Q: What does r2SCAN give for a threefold-coordinated Ge site (two Ge neighbors, one O neighbor) with H added to its dangling bond near the GeO2/Ge(001) boundary (0.8 Å on the germanium side of interface no. 1) (remark: one site in one model; shallow levels aren't counted; a lower structure may be missing)?
A: The stable charge across the gap of Ge is 0.00 e.

Q: What does TASK give for an O vacancy near the interface of HfO2 on Ge(001) (0.4 Å into the amorphous HfO2 from interface 1, the upper (001) face of Ge against HfO2) (remark: one site in one model; shallow levels aren't counted)?
A: The stable charge across the gap of Ge is 0.00 e.

Q: What does HISS give for a Ge dangling bond (backed by three Ge) with added SH near the interface of Al2O3 on Ge(001) (0.5 Å into the Ge from interface 2, the lower (001) face of Ge against Al2O3) (remark: one site in one model; shallow levels aren't counted; a lower structure may be missing)?
A: The stable charge across the gap of Ge is 0.00 e.